First-principles data

compound	space group	system	theory	remark	result	experiment
As8 Ga1 In7	I4̄m2	P_{As} defect (next to 4 In), 1 out of 16	HSE06 hybrid DFT	-	computed widest gap near the Fermi level 0.445 eV; computed gap between filled and empty levels 0.445 eV	-
F1 Se1 Y1	P6₃/mmc	-	optB88-vdW	-	computed widest gap near the Fermi level 1.895 eV; computed gap between filled and empty levels 1.895 eV	-
spinel MnO₂	-	Sb_{Mn} defect, 1 out of 8	DFT-LDA	not the ground state	computed widest gap near the Fermi level 0.587 eV; computed gap between filled and empty levels 0.000 eV	undoped MnO2 (β, P42/mnm): band gap = 0.26 eV
Ga2 In2 S3 Se1	R3m	-	r2SCAN+D3(BJ)	-	computed widest gap near the Fermi level 1.263 eV; computed gap between filled and empty levels 1.263 eV	-
CsK2Br3	Immm	-	r2SCAN+D4	-	computed widest gap near the Fermi level 4.926 eV; computed gap between filled and empty levels 4.926 eV	-
Ge1 Si11	C222	-	r2SCAN+SOC	-	computed widest gap near the Fermi level 0.728 eV; computed gap between filled and empty levels 0.728 eV	-
F3 O3 Te1 Tl3	R3	Cd_{Tl} defect (next to 3 F and 3 O), 1 out of 9	HSE06 hybrid DFT	doubtful	computed widest gap near the Fermi level 1.428 eV	-
O6 Sb1 Sc1 Sr2	I4/m	Ca_{Sr} defect, 1 out of 8	MS0	-	computed widest gap near the Fermi level 4.441 eV; computed gap between filled and empty levels 4.441 eV	-
Cd3Se2Te	Imm2	Bi substituting for Se, 1 in 10	HSE06 hybrid DFT	-	computed widest gap near the Fermi level 0.773 eV; computed gap between filled and empty levels 0.000 eV	-
La4 S1 Se5	Immm	neutral V_{Se} defect (site 1 of 2), supercell size: 30 atoms	HSE06 hybrid DFT	doubtful: the moment doesn't fit the electron count, so bands are partly filled on this k-mesh	computed widest gap near the Fermi level 1.308 eV; computed gap between filled and empty levels 0.000 eV; net spin moment of the cell 1 μB; largest spin moment on one atom 0.060 μB	-
Cu1 Hf1 N1 S1	R3̄m	-	optPBE-vdW	-	computed widest gap near the Fermi level 0.999 eV; computed gap between filled and empty levels 0.999 eV	-
scheelite-type BaWO4	I41/a	-	HISS	-	computed widest gap near the Fermi level 7.282 eV; computed gap between filled and empty levels 7.282 eV	-